Crystal; Space group; Method; Result
tetragonal Sc2Co5NiB2; P4/mbm; r2SCAN; "⟨q_Bader⟩(Sc) 1.53 e; ⟨q_Bader⟩(Co) -0.31 e; ⟨q_Bader⟩(Ni) -0.28 e; ⟨q_Bader⟩(B) -0.62 e"
rhombohedral Tl4SrBr6; R-3c; r2SCAN+rVV10; "⟨q_Bader⟩(Tl) 0.69 e; ⟨q_Bader⟩(Sr) 1.55 e; ⟨q_Bader⟩(Br) -0.72 e"